First-principles data

Within r²SCAN, orthorhombic CuGaO3 (space group Pna2_1) is found to have an E_f of -1.26 eV per atom.
Within r2SCAN+U+rVV10, triclinic AgFeO(SeO3) (space group P-1) is found to have a mean atomic volume of 14.0 Å³/atom.
Within r2SCAN+U, ZnPtCrO3 (space group P1) is found to have a mass per unit volume of 8.79 g/cm³, a signed distance to the hull of all other phases (positive above) of 82 meV per atom and a Fermi-level density of states of 0.10 per eV per atom.
Within HSEsol, orthorhombic HgCd2Te3 (space group Imm2) is found to have a computed bandgap energy of 0.96 eV.
Within r²SCAN, SrGaO (space group P63/mmc) is found to have a mean atomic volume of 19.6 Å³/atom.
beta-manganese thiogallate was studied in r²SCAN, where its highest magnetic moment on any atom equals 4.21 μ_B, its magnetization equals 0.00 T and its energy gain of the FM state over the most stable alternative spin configuration equals -7 meV per magnetic atom.
orthorhombic Li2BaFeAlAs2P (space group Pmmn) was studied in r²SCAN, where its bulk elastic modulus equals 55 GPa.
monoclinic CsTl3In4Se6 (space group C2/m) was studied in HSE06+D3, where its E_f equals -0.65 eV per atom.